First-principles data

| Crystal | System | Functional | Remark | Result |
|---|---|---|---|---|
| unsupported 6-cation-layer HfO₂ (001) slab cleaved from the tetragonal P42/nmc phase | hkl in the 3.6 × 3.6 × 5.2 Å cell setting, 2×1 surface supercell, pristine surfaces | one-shot HSE06 on r2SCAN+rVV10 orbitals and geometries | not checked against measurements; it may have no barrier to the lower form; only metastable; the k-mesh can miss a band edge | average ionization potential of the two surfaces 8.46 eV; electron affinity averaged over both surfaces 2.89 eV; calculated energy gap (counting any surface states) 5.57 eV |
| unsupported 7-cation-layer Hf₀.₅Zr₀.₅O₂ (001) slab cleaved from the tetragonal P42/nmc phase | Miller indices referred to a 3.6 × 3.6 × 5.2 Å cell, alternating Hf and Zr planes, clean surface | one-shot HSE06 on r2SCAN+rVV10 orbitals and geometries | not checked against measurements; the k-mesh can miss a band edge | average ionization potential of the two surfaces 8.39 eV; electron affinity averaged over both surfaces 3.08 eV; calculated energy gap (counting any surface states) 5.30 eV |
| substrate-free ZrO₂ film 8 cation layers thick, cut parallel to the (111) plane of the monoclinic P21/c crystal | H₂O coverage of 4 per 49 Å² on each side | one-shot HSE06 on r2SCAN+rVV10 orbitals and geometries | this method missed its lab check; sensitive to the arrangement of H; the k-mesh can miss a band edge | ionisation energy from the bulk band edge (mean of both faces) 7.14 eV |